Calculated properties

the breaking of the Si–F bond in SiH$_{3}$-F by aqueous OH⁻ (microsolvated by 3 extra waters, 1 mol/L etchant, associative route) was studied in DLPNO-CCSD(T)/CBS//B3LYP-D4 plus ωB97M-V/SMD solvation (remark: this method missed its lab check), where its Gibbs free energy of association of the separated reactants into the reactant complex at 25 °C equals 32.0 kJ mol⁻¹, its relative Gibbs energy of the intermediate adduct (25 °C, separated reactants taken as zero) equals -18.4 kJ mol⁻¹, its relative free energy of TS2 at 25 °C (Si-F cleavage, separated reactants taken as zero) equals -4.2 kJ mol⁻¹ and its G(product complex) − G(separated reactants) at 25 °C equals -29.1 kJ mol⁻¹.

Within r2SCAN-D4/SMD//B3LYP-D4, Si–O bond cleavage in Si(OH)$_{3}$-OSi(OH)$_{3}$ (a cluster model of SiO$_{2}$) by H$_{2}$PO$_{4}$⁻ in aqueous solution (microsolvated by 3 extra waters, 1 mol/L etchant, associative route) (remark: this method missed its lab check) is found to have a Gibbs free energy of association of the separated reactants into the reactant complex at 25 °C of -20.6 kJ mol⁻¹, a G(TS1) − G(separated reactants) for Si–O formation at 25 °C of 36.4 kJ mol⁻¹, a relative Gibbs energy of the intermediate adduct (25 °C, separated reactants taken as zero) of 27.1 kJ mol⁻¹, a Gibbs free energy of TS2 (Si–O bond cleavage with H transfer) relative to the separated reactants at 25 °C of 44.0 kJ mol⁻¹ and a G(product complex) − G(separated reactants) at 25 °C of -14.3 kJ mol⁻¹.

Within ωB97M-V/SMD//B3LYP-D4, the etch reaction in which H$_{3}$PO$_{4}$ in water breaks the Zn-O bond of Zn(OH)(H$_{2}$O)$_{2}$-OSn(OH)$_{3}$ (a cluster mimicking IGZO, ITO or another oxide of In, Ga, Zn or Sn) (3 additional explicit H₂O, etchant at 1 mol L⁻¹, path starting with binding of the new group at the metal center) (remark: this method missed its lab check; includes the metal's uptake of water; the metal may hold too few waters; forms with a further bridge, which can be much lower, were left out) is found to have a Gibbs free energy of association of the separated reactants into the reactant complex at 25 °C of -108.7 kJ mol⁻¹, a G(TS1) − G(separated reactants) for Zn–O formation at 25 °C of -101.5 kJ mol⁻¹, a ΔG(separated reactants → intermediate) at 25 °C, with the bond still intact and a new ligand other than water on the metal of -117.4 kJ mol⁻¹, a relative free energy of TS2 at 25 °C (Zn-O cleavage, separated reactants taken as zero) of -103.3 kJ mol⁻¹ and a G(product complex) − G(separated reactants) at 25 °C of -107.3 kJ mol⁻¹.

Within ωB97M-V/SMD//B3LYP-D4, the GeH(OH)$_{2}$-SiH$_{3}$ + HO$_{2}$⁻ reaction in aqueous solution (Ge–Si bond oxidation, SiGe cluster model) (3 additional explicit water molecules, 1 M etchant, stepwise oxidation) (remark: this method missed its lab check) is found to have a Gibbs free energy of association of the separated reactants into the reactant complex at 25 °C of 14.2 kJ mol⁻¹, a G(TS1) − G(separated reactants) for Si–O formation at 25 °C of 21.8 kJ mol⁻¹, a free energy of the intermediate before bond cleavage with respect to the isolated reactants at 25 °C of 5.8 kJ mol⁻¹, a Gibbs energy of the second transition state relative to the separated reactants (Ge-O forms, Ge-Si breaks and O-O breaks, 25 °C) of 30.1 kJ/mol and a G(product complex) − G(separated reactants) at 25 °C of -462.9 kJ mol⁻¹.

the aqueous Si(OH)$_{2}$F-OSiH$_{3}$ + F⁻ reaction (Si–O cleavage, SiO$_{2}$ cluster model) (microsolvated by 3 extra waters, 1 mol/L etchant, associative route) was studied in LC-ωPBE-D3(BJ)/SMD//B3LYP-D4 (remark: this method missed its lab check), where its Gibbs free energy of association of the separated reactants into the reactant complex at 25 °C equals 14.9 kJ mol⁻¹, its G(TS1) − G(separated reactants) for Si–F formation at 25 °C equals 31.6 kJ mol⁻¹, its relative Gibbs energy of the intermediate adduct (25 °C, separated reactants taken as zero) equals 6.7 kJ mol⁻¹, its relative free energy of TS2 at 25 °C (Si-O cleavage, separated reactants taken as zero) equals 72.5 kJ mol⁻¹ and its G(product complex) − G(separated reactants) at 25 °C equals 17.9 kJ mol⁻¹.

Within ωB97M-V/SMD//B3LYP-D4, the aqueous cleavage of the Hf-O bond of HfF3-OSi(OH)3 (a cluster model of a silicate of Hf) by acid hydrolysis with H3O⁺ (hydrolysis reaction, 3 additional explicit waters, etchant concentration 1 mol/L) (remark: this method missed its lab check; includes the metal's uptake of water; the metal may hold too few waters; forms with a further bridge, which can be much lower, were left out) is found to have a Gibbs free energy of association of the separated reactants into the reactant complex at 25 °C of -58.2 kJ mol⁻¹, a free energy barrier to Hf–O bond breaking measured from the isolated reactants at 25 °C of -30.0 kJ mol⁻¹ and a G(product complex) − G(separated reactants) at 25 °C of -61.9 kJ mol⁻¹.

H$_{3}$O⁺-mediated Ta–O bond hydrolysis in TaO(OH)$_{2}$–OTaO(OH)$_{2}$ (Ta$_{2}$O$_{5}$ cluster model) in aqueous solution (hydrolysis reaction, 6 additional explicit waters, etchant concentration 1 mol/L) was studied in PBE0-D3(BJ)/SMD//B3LYP-D4 (remark: this method missed its lab check; includes the metal's uptake of water; the metal may hold too few waters; forms with a further bridge, which can be much lower, were left out), where its Gibbs free energy of association of the separated reactants into the reactant complex at 25 °C equals -86.1 kJ mol⁻¹, its free energy barrier to Ta–O bond breaking measured from the isolated reactants at 25 °C equals -0.8 kJ mol⁻¹ and its G(product complex) − G(separated reactants) at 25 °C equals -42.4 kJ mol⁻¹.

Within LC-ωPBE-D3(BJ)/SMD//B3LYP-D4, the H$_{3}$PO$_{4}$-assisted hydrolysis of the Si–Si bond in the silicon cluster model Si(SiH$_{3}$)F$_{2}$-SiH$_{3}$ in aqueous solution (microsolvated by 3 extra waters, 1 mol/L etchant, associative route) (remark: this method missed its lab check) is found to have a Gibbs free energy of association of the separated reactants into the reactant complex at 25 °C of 15.1 kJ mol⁻¹, a relative Gibbs energy of TS1 (Si-O bond forming and H transfer, 25 °C, separated reactants taken as zero) of 55.2 kJ mol⁻¹, a relative Gibbs energy of the intermediate adduct (25 °C, separated reactants taken as zero) of 36.6 kJ mol⁻¹, a TS2 free energy relative to the sum of the isolated reactants (Si-Si breaking, transfer of 2 H, T = 25 °C) of 98.8 kJ mol⁻¹ and a G(product complex) − G(separated reactants) at 25 °C of -89.8 kJ mol⁻¹.

the aqueous cleavage of the Si-Si bond of SiF-Si under the dimer of a nine-atom cage cut from Si(100) and capped with H (a cluster model of silicon) by HF (3 further explicit waters, etchant at 1 mol/L, associative path) was studied in PBE0-D3(BJ)/SMD//B3LYP-D4 (remark: this method missed its lab check), where its Gibbs free energy of association of the separated reactants into the reactant complex at 25 °C equals 30.1 kJ mol⁻¹, its relative Gibbs energy of TS1 (Si-F bond forming and H transfer, 25 °C, separated reactants taken as zero) equals 57.5 kJ mol⁻¹, its relative Gibbs energy of the intermediate adduct (25 °C, separated reactants taken as zero) equals 51.4 kJ mol⁻¹, its ΔG(TS2) vs. separated reactants (Si-Si breaks, H transfer, 25 °C) equals 89.7 kJ mol⁻¹ and its G(product complex) − G(separated reactants) at 25 °C equals -42.3 kJ mol⁻¹.

the aqueous cleavage of the Si-Si bond of Si(OSiH3)(SiH3)2-SiH3 (a cluster model of silicon under its native oxide) by HF (microsolvated by 3 extra waters, 1 mol/L etchant, associative route) was studied in r2SCAN-D4/SMD//B3LYP-D4 (remark: this method missed its lab check), where its Gibbs free energy of association of the separated reactants into the reactant complex at 25 °C equals 29.3 kJ mol⁻¹, its G$_{rel}$ of the 1st TS (Si–F formation with 2-fold H transfer, 25 °C, separated reactants as reference) equals 66.0 kJ mol⁻¹, its relative Gibbs energy of the intermediate adduct (25 °C, separated reactants taken as zero) equals 60.4 kJ mol⁻¹, its TS2 free energy relative to the sum of the isolated reactants (Si-Si breaking, transfer of 2 H, T = 25 °C) equals 96.5 kJ mol⁻¹ and its G(product complex) − G(separated reactants) at 25 °C equals -57.4 kJ mol⁻¹.

Ti–O bond cleavage in Ti(OH)$_{3}$-OTi(OH)$_{3}$ (a cluster model of TiO$_{2}$) by HF$_{2}$⁻ in aqueous solution (3 additional explicit H₂O, etchant at 1 mol L⁻¹, path starting with binding of the new group at the metal center) was studied in ωB97M-V/SMD//B3LYP-D4 (remark: this method missed its lab check; includes the metal's uptake of water; the metal may hold too few waters; forms with a further bridge, which can be much lower, were left out), where its Gibbs free energy of association of the separated reactants into the reactant complex at 25 °C equals 0.3 kJ mol⁻¹, its relative Gibbs energy of TS1 (Ti-F bond forming and H transfer, 25 °C, separated reactants taken as zero) equals 14.5 kJ mol⁻¹, its Gibbs energy change at 25 °C from the separated reactants to the first intermediate (bond uncleaved, metal bearing a new group other than water) equals -32.7 kJ mol⁻¹, its Gibbs free energy of TS2 (Ti–F bond formation) relative to the separated reactants at 25 °C equals -3.1 kJ mol⁻¹, its free energy of intermediate 2, with the bond unbroken and a new non-aqua ligand on the metal centre, relative to the isolated reactants at 25 °C equals -52.4 kJ mol⁻¹ and its free energy of the H-transfer transition state TS3 relative to the isolated reactants at 25 °C equals -2.3 kJ mol⁻¹.

the aqueous cleavage of the Zn-O bond of Zn(OH)(H2O)2-OZn(OH)(H2O)2 (a cluster model of an oxide of In, Ga, Zn or Sn, such as IGZO or ITO) by H3PO4 (3 further explicit waters, etchant at 1 mol/L, a path on which the metal first binds the new group) was studied in r2SCAN-D4/SMD//B3LYP-D4 (remark: this method missed its lab check; includes the metal's uptake of water; the metal may hold too few waters; forms with a further bridge, which can be much lower, were left out), where its Gibbs free energy of association of the separated reactants into the reactant complex at 25 °C equals -63.3 kJ mol⁻¹, its ΔG(separated reactants → intermediate) at 25 °C, with the bond still intact and a new ligand other than water on the metal equals -87.6 kJ mol⁻¹, its relative free energy of TS2 at 25 °C (Zn-O cleavage, separated reactants taken as zero) equals -61.5 kJ mol⁻¹ and its G(product complex) − G(separated reactants) at 25 °C equals -79.7 kJ mol⁻¹.

the aqueous GeF$_{3}$-SnH$_{3}$ + F⁻ reaction (Ge–Sn cleavage, GeSn cluster model) (microsolvated by 3 extra waters, 1 mol/L etchant, associative route) was studied in ωB97M-V/SMD//B3LYP-D4 (remark: this method missed its lab check), where its Gibbs free energy of association of the separated reactants into the reactant complex at 25 °C equals 38.9 kJ mol⁻¹, its Gibbs free energy of the first intermediate (adduct) relative to the separated reactants at 25 °C equals -0.8 kJ mol⁻¹, its Gibbs free energy of TS2 (Ge–O bond formation) relative to the separated reactants at 25 °C equals 13.3 kJ mol⁻¹, its second-intermediate free energy referenced to the free reactants (adduct, 25 °C) equals 11.3 kJ mol⁻¹, its free energy at 25 °C of the third activated complex (cleavage of the Ge-Sn bond) with the separated reactants taken as zero equals 112.3 kJ mol⁻¹ and its G(Int3) − G(separated reactants) at 25 °C (Int3: bond cleaved, new group on the centre) equals 104.4 kJ mol⁻¹.

Within LC-ωPBE-D3(BJ)/SMD//B3LYP-D4, the oxidation of the Ge–Si bond in the SiGe cluster model Ge(SiH$_{3}$)$_{2}$(OH)-SiH$_{3}$ by H$_{2}$O$_{2}$ in aqueous solution (3 additional explicit water molecules, 1 M etchant, stepwise oxidation) (remark: this method missed its lab check) is found to have a Gibbs free energy of association of the separated reactants into the reactant complex at 25 °C of 19.7 kJ mol⁻¹, a G$_{rel}$ of the 1st TS (Si–O formation with 2-fold H transfer, 25 °C, separated reactants as reference) of 82.3 kJ mol⁻¹, an IM1 Gibbs energy minus the sum of the isolated reactant Gibbs energies (bond unbroken, T = 25 °C) of 75.1 kJ mol⁻¹, a relative free energy of TS2 at 25 °C (Ge-Si cleavage, separated reactants taken as zero) of 102.5 kJ mol⁻¹, a free energy of INT2 (bond broken, no replacement group bound) with respect to the isolated reactants at 25 °C of 75.1 kJ mol⁻¹ and a Gibbs energy of the third transition state relative to the separated reactants (Ge-O forms, O-O breaks and 2 H transfers, 25 °C) of 142.9 kJ/mol.

the aqueous oxidation of the Si-H bond of SiH2(GeH3)-H (a cluster model of SiGe) by peracetic acid (3 further explicit waters, etchant at 1 mol/L, multistep oxidation) was studied in LC-ωPBE-D3(BJ)/SMD//B3LYP-D4 (remark: this method missed its lab check), where its Gibbs free energy of association of the separated reactants into the reactant complex at 25 °C equals 22.4 kJ mol⁻¹, its relative Gibbs energy of the intermediate adduct (25 °C, separated reactants taken as zero) equals 93.8 kJ mol⁻¹, its Gibbs free energy change from the separate reactants to transition state 2 (O–H bond formation, Si–H and O–O bond rupture, H transfer) at 25 °C equals 157.0 kJ mol⁻¹ and its G(product complex) − G(separated reactants) at 25 °C equals -398.2 kJ mol⁻¹.

the aqueous HO$_{2}$⁻ etch step that breaks the In-O bond of the In$_{2}$O$_{3}$ model cluster In(OH)$_{2}$(H$_{2}$O)-OIn(OH)$_{2}$(H$_{2}$O) but not the etchant's O-O bond (3 additional explicit H₂O, etchant at 1 mol L⁻¹, path starting with binding of the new group at the metal center) was studied in ωB97M-V/SMD//B3LYP-D4 (remark: this method missed its lab check; includes the metal's uptake of water; the metal may hold too few waters; forms with a further bridge, which can be much lower, were left out), where its Gibbs free energy of association of the separated reactants into the reactant complex at 25 °C equals -63.5 kJ mol⁻¹, its Gibbs energy change at 25 °C from the separated reactants to the first intermediate (bond uncleaved, metal bearing a new group other than water) equals -62.4 kJ mol⁻¹, its free energy at 25 °C of the second activated complex (2 hydrogen transfers) relative to the sum of the individual reactant free energies equals -54.5 kJ mol⁻¹, its free energy of intermediate 2, with the bond unbroken and a new non-aqua ligand on the metal centre, relative to the isolated reactants at 25 °C equals -70.3 kJ mol⁻¹, its free energy at 25 °C of the third activated complex (cleavage of the In-O bond) with the separated reactants taken as zero equals -30.2 kJ mol⁻¹ and its G(product complex) − G(separated reactants) at 25 °C equals -40.0 kJ mol⁻¹.